First-principles data

Compound	Space group	Functional	min. optical phonon freq. at Γ (imag. as negative) [cm-1]
Cd2HgSeTe2	P3m1	DFT-PBEsol	22.36
Zr3CN2	I4/mmm	DFT-PBE	171.4
TaNb2C3	P-3m1	PET-OMat-S (machine-learned potential)	94.58
Mo2SSe2Te	P21/m	PET-MAD-S 1.6+D3(BJ) (machine-learned potential)	16.12
Ge2TeSe	R3m	DFT-PBEsol	52.04
MgCd2SeTe2	P3m1	DFT-PBE	28.29
Co3Cu2	C2/m	SevenNet-l3i5 (machine-learned potential)	158.2
MgAl7	R-3m	PET-MAD-S 1.6 (machine-learned potential)	63.42
Sc2TiSiO7	Cm	rigid-ion Morse (force field)	31.16
ZrTiGeSi3	C2	PET-MAD-S 1.6 (machine-learned potential)	114.2
Sr2HfRuO6	I4/m	SevenNet-l3i5 (machine-learned potential)	-46.10
Ta2WMo2	C2/m	EAM (force field)	90.58
RuCoAl2	P4/mmm	DFT-PBEsol	182.7
VNiSi	F-43m	DFT-PBE	267.6
TiNbO4	P-421m	MACE-MPA-0 (machine-learned potential)	89.46
Ni2Cu5	C2/m	MACE-MPA-0 (machine-learned potential)	108.9
GaAlSb2	Cm	PET-MAD-S 1.6 (machine-learned potential)	59.11
Li3LaCSe	P3m1	SevenNet-0 (machine-learned potential)	88.21
Ga2Al3As4Sb	R3m	DFT-PBE	38.05
Al2InGa3Sb6	Cm	PET-MAD-S 1.6+D3(BJ) (machine-learned potential)	39.79
Sn2GeSi	R3m	PET-OMat-S+D3(BJ) (machine-learned potential)	40.91
In4GaAs4Sb	R3m	PET-OMAD-S (machine-learned potential)	29.68
HfZrN2	P4/mmm	DFT-PBE	171.8
BiSbI6	P312	MACE-MPA-0+D3(BJ) (machine-learned potential)	32.40
WMo3	Cmme	EAM (force field)	54.01
Ti2SiSn	Pmn21	PET-MAD-S 1.6 (machine-learned potential)	77.86
WMoSe3Te	C2/m	MACE-MPA-0+D3(BJ) (machine-learned potential)	20.66
Pt2GeSi	Pmc21	PET-OMat-S (machine-learned potential)	-32.28
Co3Pd4	C2/m	EAM (force field)	90.86
Li2Zn2PAs	R3m	PET-OMat-S (machine-learned potential)	83.92
TiPd2Ag	Pmmn	MACE-MPA-0 (machine-learned potential)	88.05
BiSb3Te6	Pm	PBE+D3(BJ)	38.75